TaCrB4 in P6/mmm / r²SCAN / largest local moment: 2.45 Bohr magnetons / magnetization: 0.00 T / magnitude of the spin polarization at the Fermi level: 0.00 % / lowest energy among non-FM spin configurations, referenced to FM: -34 meV per magnetic atom
cubic MnNi4Al3 in Im-3m / r²SCAN / largest local moment: 3.63 Bohr magnetons / magnetization: 0.00 T / magnitude of the spin polarization at the Fermi level: 0.00 % / lowest energy among non-FM spin configurations, referenced to FM: -17 meV per magnetic atom